optB86b-vdW run on antiparallel-stacked bilayer HfSe2 (AbC CbA), out-of-plane pressure of 4 GPa, stacking labeled bottom to top, anions in uppercase (remark: not checked against measurements; sensitive to the choice of valence shells) finished: energy (enthalpy) with respect to AbC AcB stacking = 210.94 meV per unit cell, distance from the top atomic plane of the lower layer to the bottom atomic plane of the upper layer = 3.224 Å
optB86b-vdW run on an antiparallel bilayer of PtSe2 midway between AbC AcB and AbC BaC stacking, under a vertical pressure of 8 GPa, sites lettered from the bottom, anions in capitals (remark: not checked against measurements; sensitive to the choice of valence shells) finished: energy (enthalpy) with respect to AbC AcB stacking = 97.85 meV per unit cell, distance from the top atomic plane of the lower layer to the bottom atomic plane of the upper layer = 2.408 Å
HSE06-D3(BJ) on r2SCAN+rVV10 geometries run on an antiparallel bilayer of HfS2 midway between AbC AcB and AbC BaC stacking, under a vertical pressure of 1 GPa, sites lettered from the bottom, anions in capitals (remark: not checked against measurements; sensitive to the layer spacing, which this method didn't relax) finished: energy (enthalpy) with respect to AbC AcB stacking = 23.87 meV per unit cell
r2SCAN+rVV10 run on an antiparallel bilayer of SnS2 in AbC CbA stacking, under a vertical pressure of 4 GPa, sites lettered from the bottom, anions in capitals (remark: not checked against measurements) finished: energy (enthalpy) with respect to AbC AcB stacking = 270.87 meV per unit cell, distance from the top atomic plane of the lower layer to the bottom atomic plane of the upper layer = 3.306 Å
DFT-LDA run on intermediate structure of antiparallel bilayer PtS2 halfway between its AbC-AcB and AbC-BaC states, out-of-plane pressure of 2 GPa, stacking labeled bottom to top, anions in uppercase (remark: not checked against measurements) finished: energy (enthalpy) with respect to AbC AcB stacking = 47.37 meV per unit cell, distance from the top atomic plane of the lower layer to the bottom atomic plane of the upper layer = 2.572 Å